{"formula": "an N dangling bond (backed by two Si) with added H near the interface of Si3N4 on Si(001)", "case": "3.1 Å into the amorphous Si3N4 from interface 1", "xc": "r²SCAN", "remark": "one site in one model; a lower structure may be missing; not checked against measurements", "hydrogen binding energy relative to the interstitial 4.3 Å inside amorphous Si3N4, with the Fermi level at the silicon valence band maximum (positive if bound) [eV]": 1.48, "Eb (>0 bound) vs. interstitial H at 4.3 Å in a-Si3N4, EF at Si mid-gap [eV]": 1.48, "binding energy of H relative to an interstitial H 4.3 Å into the amorphous Si3N4, EF at the conduction-band minimum of Si (positive = bound) [eV]": 1.48}